| compound | space group | method | volume [A^3/atom] |
|---|---|---|---|
| rhombohedral KNbSe3 | R3m, #160 | LDA | 25.5 |
| trigonal Zr3Mn8Si | P3m1, #156 | PBEsol | 13.1 |